Simulation summary

amorphous SiO2 on an amorphous InGaZnO4 substrate, Ga atom (bonded to 4 O at 1.81 to 1.88 Å; 0.7 Å into the amorphous InGaZnO4 from the interface) in a stack
functional: DFT-HSE06
remark: one small model of the interface
ground-state intrinsic atomic orbital (IAO) charge on the gallium atom: 1.12 e

bare Mo(110), reaction Mo(NMe2)4 → C8H23MoN4* + H* (by C-H scission; Mo(NMe2)4 = tetrakis(dimethylamido)molybdenum) at a full inhibitor layer of aniline (bound by aniline → C6H6N* + ½ H2; 2.6 per nm²), 1.54 nm² cell
functional: r2SCAN+rVV10
remark: not checked against measurements; an unconfirmed saddle; the inhibitors move aside, over an unknown barrier
energy of the transition state with respect to the separated reactants: 1.30 eV
transition-state energy relative to the adsorbed state: 2.06 eV
transition-state energy difference between the inhibited and uninhibited surfaces (inhibited − uninhibited, each at its best site): 5.24 eV

β-Si3N4(0001) with 6.0 NH2 and 6.0 NH per nm², band of the bend of NH bonded to two Si (the higher in wavenumber of 2 such; one mode per cell) at the reacting site before the step N-H* + Hf(NMe2)4 → N-Hf(NMe2)3* + HNMe2, 1.5 nm² cell
functional: r2SCAN+rVV10
remark: such values missed their lab check in r2SCAN+rVV10
harm. freq.: 1224 cm⁻¹
vibrational wavenumber in the harmonic approximation with hydrogen exchanged for deuterium: 1053 cm⁻¹

a-In-Ga-O (cation ratio In:Ga = 1:2), Ga atom (bonded to 4 O and 1 H; to 5 O without the defect; 1.85 Å from the defect) at an O vacancy holding two H (charge +2; as one H on metal and a hydroxyl; the missing O was bonded to 4 Ga; nearest metals Ga at 1.8 Å, Ga at 2.0 Å, Ga at 2.2 Å, Ga at 2.2 Å and Ga at 3.3 Å)
functional: HSE06 on r2SCAN geometries
remark: such values missed their lab check; a learned potential made the glass
⁷¹Ga QCC (C_Q): -17.3 MHz

uncovered (0001) face of cobalt, Cl atom (in Cl3MoO; bonded to Mo, and to 2 Co of the surface) of the adsorbed product of the step MoOCl4 → MoOCl3* + Cl*, adsorbed at a surface density of 1.19 × 10¹⁴ per cm²
functional: r2SCAN+rVV10
remark: the product may have lower forms
Cl–Mo bond length: 2.59 Å
Cl(adsorbate)-Co(surface) bond distance: 2.43 Å
vertical distance above the highest heavy atom of the adsorbate-free surface: 2.2 Å

unimolecular decomposition Ru(CO)2(PF3)⁻ → CO + Ru(CO)(PF3)⁻ in vacuum
functional: ωB97M-V//ωB97X-D3(BJ)
remark: not checked against measurements
0 K dissociation energy: 1.89 eV

the reaction CHNH* → CH* + NH* on Co/Si-terminated CoSi(100)
functional: RPBE//rev-vdW-DF2
remark: not checked against measurements
ΔEr (each adsorbed species calculated separately): 0.26 eV

ionizing electron–IrI(CO)2 collision in the gas phase that yields the IrI(CO) cation, a neutral CO fragment and 2 free electrons
functional: ωB97M-V//ωB97X-D3(BJ)
remark: not checked against measurements
thermochemical threshold at 0 K: 10.96 eV

aqueous conversion of [Fe(CN)(H2O)5]²⁺ (octahedral, sextet, ligand bound by 1 C) to [Fe(HCN)(OH)(H2O)5]²⁺ (pentagonal bipyramidal, sextet, ligand bound by 1 N, protonated at C), balanced by liquid water; ligand, in any protonation state: cyanide
functional: r2SCAN-D4/SMD//B3LYP-D4 with no outer waters
remark: not checked against measurements
ΔG⦵ at 25 °C: 4.5 kJ mol⁻¹

reaction AlH2(Cp)* → AlH(Cp)* + H* on Al-terminated γ-TiAl(110)
functional: RPBE//rev-vdW-DF2
remark: the saddle has no imaginary mode on a rigid slab; the path may not begin at the reactant's pose
ETS relative to the gas-phase reactant: -1.10 eV

amorphous oxide with a metal composition of In:Ga:Zn = 1:3:2, In atom (neighbours O at 2.10, 2.14, 2.14, 2.23, 2.24 and 2.45 Å; nearest metal Ga at 3.09 Å; 2.8 Å from the defect) at interstitial H (charge 0; as H on metal; nearest metals Zn at 1.7 Å, Zn at 1.9 Å, Zn at 2.7 Å, In at 2.8 Å and Zn at 2.8 Å)
functional: HSE06 on r2SCAN geometries
remark: a learned potential made the glass; this method's Ga and In couplings were 30 to 70% too small in two measured radicals; the isotropic part lacks core polarization; this form is never the stable one in HSE06
isotropic part of the ¹¹⁵In hyperfine tensor: -24.8 MHz
¹¹⁵In hyperfine coupling tensor principal component (smallest in magnitude): -24.1 MHz
second-strongest principal hyperfine coupling to the indium-115 nucleus: -24.9 MHz
largest-magnitude principal value of the ¹¹⁵In hyperfine tensor: -25.4 MHz

hydroxylated α-cristobalite SiO2(101) (single silanols, 4.9 OH/nm²), N atom (in Cl2H2NZr; bonded to 2 H and Zr; accepting an H bond from O) of the adsorbed product of the step O-ZrCl3* + NH3 → O-ZrCl2(NH2)* + HCl (earlier: ZrCl4 binds at O-H and loses Cl as HCl), adsorbed at a surface density of 0.61 × 10¹⁴ per cm²
functional: PBEsol ΔSCF on r2SCAN+rVV10 geometries
remark: not checked against measurements; the product may have lower forms
ΔEB(N 1s) relative to N bound to 3 H in NH3(g): -1.63 eV

uncovered (110) face of tungsten, C atom (in C2H5; bonded to 3 H and C, and to W of the surface) of reacted ZnEt2 (split into C2H5Zn (on W) and C2H5 (on W)), adsorbed at a surface density of 0.88 × 10¹⁴ per cm²
functional: r2SCAN+rVV10
remark: other products may be lower
shortest C–H bond length: 1.09 Å
length of the longest carbon–hydrogen bond: 1.15 Å
bonded C–C distance: 1.52 Å
C(adsorbate)-W(surface) bond distance: 2.52 Å
vertical distance above the highest heavy atom of the adsorbate-free surface: 2.6 Å

free-standing single layer of 1T-PtSe2 with one Se atom missing
functional: r2SCAN+rVV10 with spin–orbit coupling
remark: such values missed their lab check
donor level (+/0) above Ev: -0.10 eV
donor level (+/0) below Ec: 1.50 eV
absolute (+1/0) transition level (vacuum level = 0): -5.86 eV
acceptor level (0/−) above Ev: 1.29 eV
acceptor level (0/−) below Ec: 0.11 eV
absolute (0/-1) transition level (vacuum level = 0): -4.46 eV

Ga1 In1 O4 Zn1 (P2/m), nitrogen-zinc pair (N(O)–Zn(Ga)), Ga and Zn ordered in rows, charge +3, spin 1/2, on the O site with 1 Ga and 3 In at a mean 2.15 Å, about C1 symmetry, nucleus: Ga with 5 O at 1.85 to 2.23 Å, 3.52 Å from the atom with the most spin
functional: DFT-HSE06
e²qQ/h for ⁶⁹Ga: 20.7 MHz
electric field gradient asymmetry parameter: 0.68
local spin population from Voronoi analysis: 0.000 electrons

reaction cyclo[C(CH3)CH2CH2CHCH]* → MeCpH* + H* on Ir(211), MeCpH: 1-methylcyclopentadiene
functional: harmonic transition-state theory on optB88-vdW//rev-vdW-DF2
remark: the same calculation in rev-vdW-DF2 missed its lab check on barriers
log10 k_fwd (s⁻¹) at 200 °C: 11.1
log10 k_fwd (s⁻¹) at 300 °C: 11.3
log10 k_fwd (s⁻¹) at 400 °C: 11.5
common logarithm of the rate constant of the back reaction in s⁻¹ per site, at 300 °C and unit coverages: 4.5